Computed values

Compound  Space group  Case  Theory  Remark  Result
Mg2SiTe4  I-42m  Sb substitutional on Te (SbTe), 1 of 20 replaced  HSE  -  lattice parameter along the a axis 6.637 Å; unit-cell parameter c 11.09 Å; average distance from the dopant site to its 3 nearest neighbors 2.721 Å; relative change in volume per atom 0.548 %
TiMn2Ga5 (100)  I4/mmm  3.8 Å thin film  HSE  doubtful: it includes the strain energy of another functional's geometry  surface energy 1.20 J/m^2